DD-RSH-CAM gives yttrium scandate (YScO3) (#155) a theoretical energy band gap of 7.61 eV. In the lab, YScO3 (phase not stated) shows a band gap of 5.8 eV (film, co-sputtered on Ge). r2SCAN+D3(BJ) predicts that Cs2MoO2S2 (C2/c) (-3.6% biaxial strain in the (001) plane) has an E(ε) − E(0) of 10.06 meV per atom and a direction-averaged in-plane stress σ_ip (positive for tension) of -1.730 GPa. DFT-PBEsol predicts that Rh2TaMg (#225) has a volume per atom of 15.0 Å³/atom. PET-OMAD-S (machine-learned potential) predicts that Si6CSn4Ge (#1) has a shear sound speed (polycrystalline) of 2.838 km/s and a Debye temperature from elastic constants of 335.6 K. PET-OMat-S (machine-learned potential) predicts that Nb2TaSi2 (#127) has a volume per atom of 16.0 Å³/atom. DFT-HSE06 gives ordered CuIn0.5Al0.5Se1.5S0.5 (#1) a volume per atom of 22.5 Å³/atom. DFT-PBEsol gives K3Rb3TeS2Se3 (#146) (uniaxial strain ε = -1.5% along [1-100]) (remark: without LO-TO splitting) a top zone-centre optical mode of 358 1/cm. DFT-PBEsol gives VH4O2Br2 (#12) (remark: not the ground state) an ω_max(Γ) of the simulation cell of 3404 1/cm and a maximum site-projected spin moment of 2.304 μ_B. DFT-PBEsol gives Ba2SiO4 (Fddd) (on the lattice of Sr2SiO4) a static k value of 8.9. PET-OMat-S+D3(BJ) (machine-learned potential) gives BeCdSn2As4 (I-4) a lowest optical phonon frequency at Γ (imaginary shown as negative) of 50.95 1/cm, a Tr(κ_L)/3 at 300 K of 9.582 W/mK, a lattice thermal conductivity perpendicular to the c axis at 300 K of 10.05 W/mK, a phonon thermal conductivity along the c-axis at 300 K of 8.644 W/mK and an average κ_L at 300 K (isotopically pure) of 9.854 W/mK. DFT-r2SCAN gives Li4Sr3Ge2N6 (C2/m) a theoretical energy band gap of 2.70 eV. r2SCAN50 gives Sn4CdS2Se3 (#160) a volume per atom of 35.2 Å³/atom. DFT-r2SCAN predicts that BiSbGeO5 (#8) (uniaxial strain ε = +1.6% along [001]) has a volume per atom of 14.7 Å³/atom. DFT-r2SCAN gives Sr2Zn4InGaGe2 (Amm2) (on the lattice of Sr2Zn4AlGaGe2) an electronic DOS in a window of about ±0.2 eV centered on the Fermi energy of 0.226 states/eV per atom. DFT-HSE06 predicts that SrLi2I4 (#12) (same cell size and shape as Li2CaI4) has an average nearest-neighbor distance of 2.788 Å and an average nearest-neighbor distance at the 6-coordinate Sr site of 3.252 Å. DFT-HSE06 predicts that Ti2Mo2Rh (I4/mmm) (remark: doubtful: it includes the strain energy of another functional's geometry) has an E_f of -0.56 eV atom⁻¹.